formula & space group & method & static dielectric constant ε$_0$ \\
\hline
Y$_2$MgF$_8$ & C2/m, #12 & r²SCAN & 8 \\
In2AsP & I-42d & r2SCAN and r2SCAN+rVV10 & 14 \\